{"compound": "Sr2Sn2Se3S", "space_group": "Cm, no. 8", "method": "r2SCAN-L", "remark": "doubtful: it includes the strain energy of another functional's geometry", "energy relative to the composition-weighted average of SrSnS2 and SrSnSe2 in their Cm forms [meV per atom]": -1.735}